Simulation summary

1. Pt5Sn (space group Cmmm): DFT (r2SCAN) density of states within about 0.4 eV of the Fermi level 0.754 states/eV per atom
2. Ca2ZnCdP2 (space group P2/m), 2 + 2 superlattice: hybrid DFT (HSE06) theoretical band gap 1.40 eV
3. Hf4MnFeIr2 (space group P4/mmm), 1 + 1 superlattice: DFT-LDA volume 15.7 Å³/atom
4. RbAlP (space group C2/m): MS1 (remark: doubtful: it includes the strain energy of another functional's geometry) formation energy -0.55 eV/atom
5. SrCaPt4Sb4 (space group P4mm), 1 + 1 superlattice: MS-PBEl density of states within about 0.4 eV of the Fermi level 0.466 states/eV per atom
6. Mn2Co2Pt2AlGa (space group Pmn21), 2 + 2 superlattice: DFT (r2SCAN) (remark: doubtful: it includes the strain energy of another functional's geometry) formation energy -0.64 eV/atom
7. Rb2ZrI3Br3 (space group R3m), 1 + 1 superlattice: DFT (r2SCAN) hole mass (harmonic mean over directions) 0.785 m_e
8. TiMoS2TeSe (space group P3m1), 1 + 1 superlattice: rVV10 formation energy -0.83 eV/atom
9. Al2SeSCl2 (space group Pm): TPSS hole mass (harmonic mean over directions) 0.973 m_e, median energy of the optical transitions 7.680 eV
10. AuSF (space group C2/m): r²SCAN+D3(BJ) formation energy -0.48 eV/atom
11. TaTiSi (space group P4/nbm), 2 + 2 superlattice: r²SCAN+SOC formation energy -0.69 eV/atom
12. LiBS2 (space group I-42d): DFT-LDA bulk modulus 79 GPa